LAK on r2SCAN geometries run on glassy InGaZnO4, Zn atom (neighbours O at 1.86, 1.97 and 2.12 Å; H at 1.78 Å; nearest metal In at 3.02 Å; 1.78 Å from the defect) at an O vacancy holding one H (charge 0; as H on metal; the missing O was bonded to 1 In, 1 Ga and 2 Zn; nearest metals Ga at 2.0 Å, Zn at 2.2 Å, In at 2.3 Å, Zn at 2.4 Å and In at 3.5 Å) (remark: a learned potential made the glass; it may ionize in a larger cell; this form is never the stable one in HSE06) finished: s-like net spin within the atom's PAW radius = 0.003 electrons, p-projected spin density integrated over the atomic PAW sphere = 0.006 electrons, nd↑ − nd↓ in the atom's PAW sphere = 0.003 electrons